{"formula": "layered hexagonal AlN", "sg": "P63/mmc", "case": "(10-10) surface, 8.6 Å film", "xc": "MACE-MPA-0 (machine-learned potential)", "specific surface energy [J m-2]": 1.70}
{"formula": "ordered In0.25Ga0.75P0.5As0.5", "sg": "P1, #1", "xc": "DFT (PBEsol)", "calculated VBM–CBM gap [eV]": 0.67}
{"formula": "Co2 Cu1 S4", "sg": "Fd-3m, #227", "case": "P_{S}, 12.5% P", "xc": "WC", "density of states within about 0.4 eV of the Fermi energy [states/eV per atom]": 0.506}
{"formula": "ordered Sc0.25In0.75N", "sg": "Pm-3m, #221", "xc": "PET-OMAD-S (machine-learned potential)", "incompressibility [GPa]": 183}